crystal & symmetry & case & functional & remark & result \\
\hline
monoclinic ZrO2 & No. 14 & point defect F_{i}, charge -1, atom: Zr with 7 O at 2.07 to 2.36 Å and 1 F at 2.44 Å, 2.4 Å from the defect & PBEsol ΔSCF on r²SCAN geometries & such values missed their lab check, which had only other elements & core-level Zr 3d binding-energy shift (relative to the perfect crystal) 0.09 eV \\
HfZrO4 & Pc & vacancy of Zr, polar orthorhombic phase, Hf and Zr in alternate (001) planes, charge -2, atom: Zr with 6 O at 2.00 to 2.27 Å, 3.8 Å from the defect & PBEsol ΔSCF on r²SCAN geometries & such values missed their lab check, which had only other elements & core-level Zr 3d binding-energy shift (relative to the perfect crystal) -0.20 eV \\
amorphous SiO2 with an orthorhombic Hf0.5Zr0.5O2(100) overlayer & - & Zr atom (bonded to 6 O at 2.01 to 2.53 Å; 2.0 Å from the defect's centre; 3.7 Å into the orthorhombic Hf0.5Zr0.5O2 from the interface) at an O vacancy (charge 0; 3.0 Å into the orthorhombic Hf0.5Zr0.5O2 from the interface) in a stack & HSE06 ΔSCF & atoms' shifts narrowly missed their lab check; one small model of the interface; the alloy is an ordered stand-in & core-level Zr 3d binding-energy shift (relative to the mean line inside the orthorhombic Hf0.5Zr0.5O2 without the defect) -1.47 eV \\